Calculated properties

Within r2SCAN meta-GGA, Sr3Ti3O8 (Pmma) is found to have a ρ of 4.91 g/cc, an energy relative to the most stable decomposition products of 34 meV atom⁻¹, an energy of cohesion of 6.29 eV/atom and an electronic density of states at the Fermi level N(E_F) of 0.19 per eV per atom. Within r2SCAN+rVV10, Na3Bi4O4Cl7 (I4/mmm) is found to have a formation energy per atom of -1.70 eV/atom. AcN (actinium nitride) (Fm-3m) was studied in r2SCANh, where its calculated E_gap equals 0.57 eV. Within r2SCAN meta-GGA, BeTe (F-43m) is found to have a mean atomic volume of 22.6 A^3/atom. The (10-10) surface of Hf2ZnN (P63/mmc) was studied in r2SCAN meta-GGA, where its specific surface energy equals 1.66 J m-2. Na4BeN2 (R-3m) was studied in HSE06 hybrid DFT, where its calculated direct band gap equals 1.34 eV. Within r2SCAN meta-GGA, cristobalite-type phosphorus oxynitride (I212121) (temperature: 300) is found to have a lattice contribution to the c-axis thermal conductivity at room temperature from Boltzmann transport theory at the r2SCAN level of 51.67 W/m·K. CoS (cobalt monosulfide) (P63mc) was studied in r2SCAN meta-GGA, where its shear modulus G equals 33 GPa and its Young's modulus equals 86 GPa. Within r2SCAN+rVV10, InSiSe3 (C2/m) is found to have a magnetic moment of 0.00 μB/atom. Zr8N7 (P4/mmm) was studied in r2SCAN meta-GGA, where its α²F-weighted log-average phonon energy from r2SCAN equals 27.4 meV, its r2SCAN London penetration depth λ_L in the clean limit equals 52 nm, its ξ_0 (clean limit) equals 79 nm, its superconducting gap variation over the Fermi surface (r2SCAN) equals 42 % and its λ⟨ω²⟩ (r2SCAN) equals 892 meV². Measurements on YScO3 (cubic sesquioxide, Ia-3) find a thermal conductivity of 4.1 W/(m K) (single crystal, undoped). Within Boltzmann equation in PET-MAD, on a structure that the potential relaxed and DFT didn't, YScO3 (P63cm) (temperature: 300) is found to have an average κ_L at room temperature (MLIP, BTE) of 10.55 W/m·K, a lattice thermal conductivity (LTC) along the highest-LTC direction, MLFF-based BTE, 300 K of 10.59 W/m·K, a lowest principal lattice thermal conductivity (LTC) at room temperature from a phonon BTE calculation with a machine learning potential (MLP) of 10.47 W/m·K, a ratio of κ_L along the most conductive direction to that along the least conductive at room temperature (Boltzmann transport, ML interatomic potential) of 1.01, a direction-averaged LTC in the isotopically pure limit at room temperature (MLP-based phonon BTE) of 10.66 W/m·K and a mean relative phonon linewidth at room temperature (BTE, machine-learning potential) of 1.76 %. CoPTe (P213) was studied in r2SCAN meta-GGA, where its bulk modulus B equals 126 GPa. SnGeSe2 (R3m) was studied in r2SCAN meta-GGA, where its ρ equals 5.24 g/cc, its energy relative to the most stable decomposition products equals 33 meV atom⁻¹ and its energy of cohesion equals 3.36 eV/atom. Sr8Bi4OF2 (I4/mmm) was studied in r2SCAN+rVV10, where its shear modulus G equals 28 GPa and its Young's modulus equals 70 GPa. A (0001)-oriented surface of LaBi2Te4I (R3m) (same facet, different termination) was studied in r2SCAN+rVV10, where its specific surface energy equals 0.16 J m-2. Within r2SCAN meta-GGA, a (11-22)-oriented surface of YBi (yttrium bismuthide) (P-6m2) is found to have an ionization potential (IP) of 4.28 eV. A (0001)-oriented surface of LiCu2Si3P3S3 (P31m) was studied in r2SCAN meta-GGA (remark: may be polar), where its specific surface energy equals 0.66 J m-2. Si2OBr6 (Pa-3) was studied in HSE06 hybrid DFT, where its calculated E_gap equals 5.78 eV. Within r2SCAN meta-GGA, Ta2H3 (R-3c) is found to have a ρ of 14.09 g/cc, an energy relative to the most stable decomposition products of 99 meV atom⁻¹, an energy of cohesion of 4.66 eV/atom and an electronic density of states at the Fermi level N(E_F) of 0.21 per eV per atom. MgAgAs-type ErNiSb was studied in r2SCAN meta-GGA (remark: 4f levels left out), where its calculated E_gap equals 0.38 eV. RbNbO2 (Pma2) was studied in r2SCAN+rVV10, where its mean atomic volume equals 21.9 A^3/atom. GaGe2AsH2Cl2 (P3m1) was studied in r2SCAN with independent particles and HSE06's gap, where absorption reaches 1 per μm, where its absorption onset (α = 1 μm⁻¹) equals 1.64 eV. Within r2SCAN meta-GGA, a (11-21)-oriented surface of Co2Be6B (P-62m) is found to have a specific surface energy of 1.75 J m-2. Within r2SCAN, for the best-conducting or the mean polarisation, NbSe4 (P4/mcc) is found to have a lowest plasmon energy for the electric field along the most conductive direction or averaged over directions of 1.17 eV.